Formula & Case & Theory & Remark & Activation barrier (from the adsorbed state) [eV] & Transition-state energy (relative to the separated reactants) [eV] & Reverse barrier (from the adsorbed products) [eV] \\
\hline
amorphous SiO₂ with a surface OH concentration of 4.1 × 10¹⁴ cm⁻² & etch step (*O)SiF3 + MeOH(g) → *OH + SiF3(OCH3)(g) (MeOH breaking the last Si-O back bond; once the site has reacted with 2 HF), Si site, reactant r(Si-F) = 1.56, 1.57, 1.57 Å and r(Si-O) = 1.60 Å, rupture of the 1.60 Å bond, A_cell = 1.45 nm² & r²SCAN+rVV10 & this method missed its lab check on barriers; one patch of a glass that a learned potential made; one site of one small amorphous model; the surface is metastable, as it has a lower form & 1.21 & 0.44 & 0.78 \\